Relaxed structures from a DFT study of Cu on In's site at the P core of the 30° Shockley partial in InP (F-43m)

They can include metastable forms and reference structures, such as a clean host or a free molecule. Learned potentials proposed many of the starting structures, and made any amorphous part.

The defect in the dipole's cell (CuIn287P288), relaxed in r2SCAN:
576
Lattice="22.3452 -20.4671 0.9988 21.172 20.4671 -0.9253 0 0 16.707" pbc="T T T"
P 13.008 9.782 -0.404
In 27.543 7.244 -0.251
P 27.518 9.788 -0.254
In 15.436 10.621 -0.277
In 29.912 10.677 -0.339
P 15.468 13.19 -0.256
P 17.892 6.384 -0.227
P 25.144 6.378 -0.188
In 20.307 7.226 -0.19
P 20.287 9.782 -0.208
In 22.701 10.634 -0.204
P 22.707 13.187 -0.167
In 17.897 14.035 -0.177
In 25.118 14.047 -0.209
P 22.808 2.967 -0.1
In 25.205 3.828 -0.126
P 17.968 16.599 -0.085
P 25.166 16.596 -0.128
In 20.403 17.464 -0.065
In 15.819 0.421 0.031
In 22.939 0.415 0.04
P 13.503 -0.511 0.118
In 20.689 -2.984 0.176
In 27.998 -2.996 0.246
P 11.101 -3.987 0.288
In 13.438 -3.079 0.283
P 30.526 -7.237 0.397
P 32.968 -3.756 0.375
In 11.178 -6.458 0.487
In 32.945 -6.353 0.488
P 8.75 -7.268 0.611
In 6.423 -3.042 0.637
In 35.421 -3.022 0.806
P 6.403 -0.463 0.842
In 4.088 0.451 0.978
P 42.951 -0.441 1.096
P 35.721 -0.455 1.178
In 40.567 0.431 1.163
P 4.415 2.994 1.239
In 6.876 3.809 1.3
P 6.924 6.375 1.422
In 35.994 3.943 1.469
P 35.978 6.471 1.54
P 9.967 -0.66 1.573
In 33.557 0.68 1.586
In 9.363 7.187 1.616
P 11.889 2.908 1.711
P 33.571 3.16 1.696
In 31.145 7.302 1.714
P 31.133 9.836 1.734
In 11.795 10.651 1.666
In 14.291 3.81 1.841
P 14.243 6.375 1.763
P 28.76 6.405 1.837
P 16.655 9.784 1.822
In 26.314 10.644 1.839
In 28.792 3.861 1.88
P 21.522 6.377 1.907
In 16.664 7.221 1.852
In 23.93 7.232 1.897
P 23.906 9.783 1.884
In 19.077 10.629 1.879
P 19.098 13.189 1.913
P 26.313 13.191 1.871
In 21.518 14.044 1.929
P 19.177 2.973 1.956
P 26.419 2.97 1.97
In 21.584 3.823 1.975
P 21.583 16.602 2.017
In 24.01 17.462 1.978
P 24.188 -0.441 2.129
P 31.392 -0.432 2.099
In 12.219 0.377 2.11
In 19.33 0.422 2.138
In 26.58 0.421 2.104
In 21.954 -16.617 2.239
P 16.936 -0.429 2.182
P 19.536 -17.478 2.283
P 22.01 -14.058 2.33
In 24.431 -13.212 2.338
In 21.992 -6.389 2.342
P 21.929 -3.834 2.268
In 17.071 -2.984 2.294
In 24.338 -2.994 2.28
In 17.22 -13.167 2.384
P 17.203 -10.623 2.42
P 24.448 -10.649 2.372
In 19.613 -9.781 2.373
In 26.871 -9.811 2.42
P 19.583 -7.229 2.357
P 26.862 -7.244 2.391
In 14.741 -6.39 2.45
P 14.685 -3.844 2.393
P 29.251 -3.83 2.37
In 9.997 -3.139 2.381
In 31.681 -2.995 2.426
In 29.284 -6.403 2.467
P 31.726 -10.696 2.565
In 12.371 -9.787 2.559
P 12.349 -7.253 2.602
P 34.162 -7.231 2.605
In 7.548 -6.415 2.698
P 7.571 -3.875 2.75
In 36.598 -6.421 2.822
In 7.854 0.39 2.762
P 36.651 -3.845 2.906
In 39.103 -3.014 3.001
P 2.98 -0.442 3.087
In 0.6 0.431 3.148
P 39.3 -0.448 3.219
In 36.948 0.485 3.294
P 8.138 2.905 3.375
P 37.107 3.025 3.553
In 10.591 3.704 3.737
P 10.585 6.297 3.727
In 34.781 7.288 3.655
In 32.323 3.956 3.804
P 32.362 6.479 3.795
In 12.999 7.197 3.834
P 13.007 9.778 3.775
In 29.927 10.678 3.83
In 27.544 7.256 3.926
P 27.525 9.802 3.921
In 15.431 10.627 3.9
P 15.458 13.199 3.923
P 15.521 2.964 3.969
P 29.989 3.007 3.986
In 17.942 3.81 4.029
In 25.202 3.834 4.049
P 17.886 6.371 3.953
P 25.147 6.384 3.986
In 20.303 7.221 3.99
P 20.289 9.78 3.969
In 22.704 10.637 3.975
P 22.722 13.194 4.009
In 17.888 14.036 3.999
In 25.138 14.056 3.972
P 22.809 2.97 4.071
P 17.949 16.6 4.09
P 25.203 16.615 4.052
In 20.382 17.459 4.109
P 27.782 -0.452 4.221
P 20.578 -0.439 4.212
In 15.64 0.412 4.233
In 22.965 0.419 4.2
In 30.136 0.473 4.161
P 23.136 -17.477 4.327
In 25.566 -16.622 4.332
In 20.707 -2.991 4.35
In 18.359 -16.6 4.382
P 25.63 -14.061 4.431
In 20.81 -13.196 4.424
P 23.21 -7.238 4.439
In 18.37 -6.389 4.45
P 18.309 -3.838 4.377
P 25.571 -3.843 4.388
In 27.989 -3.006 4.434
P 13.207 -0.443 4.356
P 18.393 -14.046 4.466
In 28.059 -13.224 4.499
P 28.088 -10.656 4.52
P 20.814 -10.64 4.46
In 15.998 -9.788 4.523
In 23.231 -9.797 4.457
P 15.972 -7.244 4.519
In 25.628 -6.404 4.468
In 13.457 -2.998 4.467
P 13.596 -10.648 4.615
In 30.516 -9.819 4.633
P 30.524 -7.238 4.577
P 32.971 -3.768 4.576
In 32.947 -6.366 4.673
In 11.117 -6.34 4.667
P 11.039 -3.762 4.661
P 8.733 -7.248 4.791
In 6.46 -3.006 4.878
In 35.422 -3.009 4.996
P 6.748 -0.442 4.978
In 4.31 0.414 5.122
P 42.866 -0.444 5.269
In 40.487 0.436 5.337
P 35.693 -0.438 5.361
P 4.45 2.974 5.405
In 6.895 3.798 5.455
P 6.934 6.368 5.584
In 35.984 3.94 5.677
P 35.973 6.471 5.741
In 9.367 7.188 5.785
In 11.796 10.652 5.845
In 33.534 0.682 5.884
P 11.839 2.877 5.923
P 33.558 3.164 5.893
P 14.229 6.352 5.946
In 31.137 7.307 5.895
P 31.131 9.84 5.907
In 14.267 3.781 6.033
P 28.753 6.409 6.012
In 16.654 7.209 6.027
P 16.65 9.775 5.995
In 26.313 10.633 6.02
P 19.187 2.973 6.131
P 26.403 2.969 6.144
In 28.774 3.866 6.077
P 21.526 6.375 6.083
In 23.933 7.227 6.076
P 23.905 9.779 6.062
In 19.073 10.624 6.054
P 19.098 13.186 6.083
P 26.304 13.181 6.058
In 21.519 14.043 6.101
In 24.002 17.474 6.149
In 21.593 3.821 6.152
P 21.581 16.603 6.181
P 16.961 -0.438 6.283
P 24.153 -0.448 6.308
P 31.362 -0.446 6.28
In 19.351 0.42 6.274
In 26.536 0.42 6.285
In 21.938 -16.614 6.419
P 19.517 -17.478 6.463
P 22.001 -14.057 6.507
In 24.421 -13.205 6.516
P 24.443 -10.646 6.549
P 19.578 -7.232 6.545
In 21.988 -6.394 6.525
P 14.701 -3.854 6.534
P 21.921 -3.838 6.454
In 17.089 -2.991 6.455
In 24.329 -3 6.461
In 17.216 -13.17 6.571
P 17.2 -10.625 6.61
In 19.61 -9.784 6.555
In 26.867 -9.811 6.6
P 26.859 -7.246 6.569
In 14.751 -6.404 6.606
In 29.281 -6.407 6.65
P 29.243 -3.835 6.554
In 31.672 -3.005 6.625
In 12.1 0.383 6.56
P 31.728 -10.697 6.739
In 12.375 -9.805 6.701
P 12.354 -7.267 6.701
P 34.162 -7.233 6.789
In 7.539 -6.443 6.906
In 9.936 -3.113 6.913
In 36.594 -6.405 7.005
P 7.529 -3.901 6.989
P 36.639 -3.83 7.1
In 39.095 -3.008 7.184
P 3.001 -0.428 7.175
In 7.689 0.429 7.218
In 0.609 0.431 7.258
P 39.273 -0.445 7.411
In 36.902 0.465 7.54
P 8.094 2.955 7.577
P 9.935 -0.641 7.746
P 37.097 3.012 7.748
In 34.762 7.319 7.85
In 10.564 3.726 7.945
P 10.575 6.313 7.907
In 32.318 3.966 8.014
P 32.348 6.494 7.971
In 12.995 7.202 8.014
P 13.007 9.781 7.952
In 29.914 10.657 8.015
P 15.552 2.969 8.145
P 17.895 6.385 8.128
In 27.542 7.24 8.116
P 20.287 9.782 8.146
P 27.516 9.786 8.104
In 15.434 10.627 8.074
P 15.466 13.196 8.091
P 29.98 3.006 8.156
In 17.96 3.829 8.203
In 25.204 3.824 8.239
P 25.143 6.375 8.167
In 20.311 7.226 8.167
In 22.702 10.632 8.155
P 22.706 13.187 8.187
In 17.897 14.038 8.173
In 25.119 14.04 8.16
P 25.141 16.593 8.234
In 30.093 0.466 8.326
P 22.807 2.965 8.255
P 17.967 16.6 8.257
In 20.401 17.466 8.285
P 27.738 -0.453 8.378
P 20.535 -0.433 8.4
In 15.848 0.43 8.395
In 22.936 0.412 8.388
P 23.141 -17.479 8.491
In 25.572 -16.625 8.492
In 20.689 -2.986 8.53
P 13.514 -0.486 8.499
In 18.34 -16.606 8.567
P 18.392 -14.053 8.647
P 25.632 -14.064 8.596
In 20.806 -13.201 8.605
P 20.815 -10.646 8.638
In 23.23 -9.802 8.637
P 23.209 -7.245 8.616
In 18.354 -6.382 8.631
In 25.625 -6.408 8.647
P 18.285 -3.828 8.566
P 25.564 -3.849 8.564
In 27.977 -3 8.615
In 28.065 -13.238 8.668
P 28.089 -10.667 8.694
In 15.982 -9.775 8.705
P 15.949 -7.226 8.705
In 13.54 -3.046 8.657
P 13.568 -10.604 8.807
In 30.516 -9.823 8.809
P 30.524 -7.243 8.756
P 32.977 -3.766 8.759
In 11.186 -6.552 8.853
In 32.946 -6.356 8.853
P 11.217 -4.042 8.866
P 8.742 -7.277 8.978
In 6.372 -3.015 9.102
In 35.421 -2.936 9.19
P 6.4 -0.448 9.216
In 4.07 0.456 9.337
P 42.94 -0.438 9.429
In 40.549 0.427 9.487
P 35.589 -0.387 9.57
P 4.412 2.996 9.593
In 6.872 3.814 9.662
P 6.923 6.378 9.775
In 35.925 3.91 9.863
P 35.971 6.45 9.907
P 9.976 -0.668 9.992
In 9.361 7.189 9.972
In 11.795 10.653 10.024
P 11.887 2.911 10.074
P 33.521 3.133 10.052
P 14.243 6.375 10.119
In 31.136 7.322 10.077
P 31.13 9.854 10.095
In 14.294 3.811 10.202
P 28.761 6.398 10.196
In 16.665 7.221 10.205
P 16.655 9.784 10.171
P 23.909 9.783 10.24
In 19.077 10.63 10.232
In 26.317 10.645 10.203
P 26.315 13.192 10.235
P 19.182 2.973 10.313
P 26.422 2.969 10.33
In 21.589 3.821 10.334
In 28.808 3.846 10.278
P 21.526 6.376 10.263
In 23.935 7.23 10.257
P 19.098 13.19 10.263
In 21.518 14.045 10.286
P 31.257 -0.46 10.387
P 21.579 16.603 10.369
In 24.006 17.462 10.359
P 16.942 -0.426 10.548
P 24.165 -0.446 10.484
In 12.233 0.391 10.514
In 19.339 0.422 10.497
In 26.552 0.418 10.468
P 19.527 -17.483 10.634
In 21.944 -16.621 10.591
P 21.921 -3.839 10.623
In 24.328 -2.999 10.636
P 22.006 -14.063 10.682
In 17.205 -13.176 10.746
In 24.427 -13.218 10.693
P 24.443 -10.657 10.726
In 19.608 -9.786 10.728
P 26.852 -7.257 10.746
P 19.578 -7.234 10.714
In 21.987 -6.394 10.697
P 29.225 -3.851 10.728
In 17.076 -2.982 10.662
In 33.498 0.667 10.682
P 17.199 -10.63 10.778
In 26.865 -9.821 10.775
In 14.732 -6.385 10.806
In 29.271 -6.414 10.824
P 14.688 -3.835 10.785
In 31.638 -2.971 10.772
P 31.727 -10.695 10.918
In 12.369 -9.769 10.932
In 10.021 -3.129 10.931
P 12.337 -7.232 10.999
P 34.165 -7.231 10.964
In 7.551 -6.416 11.088
P 7.577 -3.875 11.138
In 36.599 -6.411 11.17
In 7.833 0.397 11.165
P 36.663 -3.843 11.252
In 39.115 -3.013 11.352
P 2.974 -0.441 11.443
In 0.593 0.43 11.49
P 39.359 -0.459 11.561
In 36.979 0.388 11.645
P 8.14 2.914 11.731
P 37.1 2.965 11.903
In 34.774 7.298 12.012
In 10.597 3.708 12.113
P 10.583 6.302 12.081
P 13.007 9.777 12.129
In 32.375 4.004 12.172
P 32.349 6.523 12.155
In 12.998 7.197 12.192
In 29.928 10.706 12.197
P 15.522 2.961 12.326
P 30.04 2.972 12.341
P 17.887 6.372 12.306
P 25.155 6.384 12.344
In 20.303 7.223 12.344
In 27.553 7.258 12.287
P 20.289 9.782 12.322
P 27.532 9.805 12.281
In 15.432 10.624 12.251
In 22.705 10.64 12.332
P 15.461 13.192 12.267
In 25.14 14.066 12.343
P 22.817 2.971 12.431
In 17.94 3.811 12.385
In 25.212 3.831 12.412
P 22.723 13.197 12.364
In 17.889 14.033 12.353
P 17.954 16.594 12.443
P 25.224 16.62 12.414
In 30.121 0.399 12.519
In 20.383 17.457 12.466
P 27.741 -0.455 12.582
P 20.584 -0.437 12.575
In 15.626 0.407 12.599
In 22.972 0.42 12.568
P 23.134 -17.478 12.675
In 18.325 -16.617 12.731
In 25.564 -16.623 12.69
P 25.559 -3.851 12.742
P 18.311 -3.836 12.74
In 20.707 -2.99 12.708
P 13.203 -0.442 12.738
P 18.392 -14.059 12.817
P 25.631 -14.062 12.784
In 20.804 -13.204 12.777
P 20.812 -10.646 12.814
In 23.227 -9.802 12.811
P 23.205 -7.244 12.793
In 18.366 -6.387 12.804
In 25.622 -6.41 12.822
In 13.362 -3.018 12.845
In 27.971 -3.003 12.788
In 28.061 -13.226 12.858
P 28.091 -10.657 12.874
In 15.998 -9.778 12.877
P 15.968 -7.236 12.874
P 30.532 -7.233 12.928
P 32.989 -3.738 12.908
P 13.6 -10.638 12.975
In 30.518 -9.813 12.987
In 32.949 -6.331 13.02
In 11.093 -6.216 13.062
P 8.741 -7.228 13.171
P 10.948 -3.663 13.236
In 6.519 -3.035 13.335
In 35.46 -2.985 13.349
P 6.736 -0.45 13.35
In 4.312 0.41 13.485
In 33.6 0.66 13.493
P 42.891 -0.448 13.623
In 40.518 0.431 13.683
P 35.845 -0.474 13.781
P 4.449 2.973 13.76
In 6.899 3.787 13.824
P 6.936 6.362 13.94
In 35.963 3.921 14.005
P 35.984 6.459 14.082
In 9.366 7.189 14.141
P 33.579 3.108 14.224
In 11.794 10.657 14.195
P 11.832 2.851 14.273
P 14.228 6.345 14.299
In 31.136 7.323 14.256
P 16.649 9.773 14.348
P 31.13 9.852 14.27
In 14.247 3.768 14.385
In 28.812 3.846 14.402
P 21.528 6.379 14.437
P 28.761 6.397 14.368
In 16.649 7.206 14.38
In 23.936 7.234 14.428
P 23.913 9.786 14.415
In 19.072 10.623 14.407
In 26.321 10.656 14.373
P 19.097 13.185 14.439
P 26.33 13.2 14.414
P 19.187 2.975 14.485
P 26.426 2.971 14.505
In 21.592 3.824 14.506
In 21.518 14.043 14.456
P 21.58 16.602 14.538
In 24.007 17.465 14.503
P 16.963 -0.438 14.638
P 31.496 -0.377 14.599
In 19.349 0.422 14.632
P 24.169 -0.444 14.68
In 26.556 0.421 14.66
P 19.52 -17.479 14.805
In 21.938 -16.615 14.769
P 21.924 -3.836 14.81
In 17.067 -2.992 14.81
In 24.333 -2.997 14.817
P 22.005 -14.057 14.859
In 17.217 -13.17 14.917
In 24.424 -13.204 14.87
P 24.447 -10.644 14.902
In 19.612 -9.782 14.908
P 19.579 -7.23 14.898
P 26.865 -7.242 14.921
In 21.988 -6.391 14.878
P 14.687 -3.845 14.887
P 29.259 -3.823 14.893
In 31.674 -2.919 14.927
In 11.977 0.318 14.931
P 17.204 -10.624 14.961
In 12.368 -9.776 15.049
In 26.871 -9.807 14.953
In 14.733 -6.388 14.957
In 29.287 -6.393 14.994
P 31.728 -10.695 15.092
P 12.342 -7.249 15.053
P 34.163 -7.227 15.133
In 7.551 -6.322 15.269
P 7.78 -3.817 15.346
Cu 9.954 -3.066 15.264
In 36.602 -6.428 15.355
P 36.666 -3.863 15.442
In 39.11 -3.011 15.54
P 2.998 -0.433 15.534
In 0.613 0.431 15.621
In 7.771 0.391 15.573
P 39.358 -0.456 15.784
In 37.004 0.466 15.844
P 8.103 2.94 15.936
P 9.911 -0.863 16.021
P 37.123 3.012 16.077
In 34.77 7.322 16.173
In 10.564 3.726 16.283
In 32.359 3.95 16.288
P 10.578 6.315 16.259
P 32.363 6.481 16.323
In 12.996 7.203 16.363
P 15.546 2.965 16.493
P 30.015 3.008 16.511
In 30.189 0.465 16.628
In 17.951 3.828 16.553
P 27.817 -0.441 16.746
P 23.141 -17.477 16.844
In 25.574 -16.625 16.847
P 20.539 -0.431 16.756
In 18.36 -16.602 16.913
P 18.287 -3.826 16.913
P 25.581 -3.839 16.917
P 25.634 -14.063 16.951
P 18.402 -14.049 16.994
In 20.814 -13.196 16.956
In 28.068 -13.238 17.022
P 28.091 -10.665 17.048
P 20.821 -10.64 16.991
In 23.236 -9.796 16.989
P 23.217 -7.238 16.969
In 18.352 -6.38 16.982
In 25.634 -6.399 16.997
P 13.572 -10.605 17.144
In 15.983 -9.77 17.052
P 15.948 -7.224 17.051
In 30.517 -9.819 17.162
